DFT results

compound  system  theory  remark  net areal density of Mo atoms added per cycle at 200 °C [atoms/nm²]
thermally driven Mo ALD on Mo(321) with a dose of Mo(N(CH3)2)4 followed by a dose of H2O  doses: 10 Pa for 2 s then 100 Pa for 10 s, with 5 s purges  a mean-field microkinetic model on optB88-vdW//rev-vdW-DF2 (worse than guessing on published processes)  this model missed its lab check; every site acts as a step edge in the model; the model has no sink for the precursor's carbon, so any that stays limits growth; saturation is unsure, as dense layers rebuild the surface; no growth of Mo, with solid MoO2 favoured; that may be false, as this functional puts deposition too far uphill; not yet steady  0.014